Computed values

| Crystal | Symmetry | System | Method | E_form [eV/atom] |
|---|---|---|---|---|
| In7Ga8Al16WO48 | C2 | - | r2SCAN | -2.51 |
| Zn16PbSi16Sb31 | C2 | - | HSEsol | 0.00 |
| ZrTi2O6 | P-31m | - | r2SCAN | -3.42 |
| copper fluoride CuF | Fm-3m | spin polarisation off | PBE0 | -1.02 |
| strontium manganese arsenide SrMn2As2 | I4/mmm | - | r2SCAN | -0.92 |
| strontium tungsten nitride SrWN3 | C2/m | - | r2SCAN | -0.80 |
| TiCoRh2 intermetallic | P4/mmm | spin polarisation off | r2SCAN | -0.16 |
| Pd2AuBi | P4/mmm | - | r²SCAN+rVV10 | -0.12 |
| Sc2SiS | I41/amd | - | r2SCAN | -1.44 |
| yttrium rhodium germanide YRh4Ge2 | Pnma | - | r2SCAN | -0.79 |
| Nb(NS2)8(AsF6)7F6 | C2/m | - | rev-vdW-DF2 | -1.53 |
| WRu2 | Cmcm | no spin | r2SCAN | -0.01 |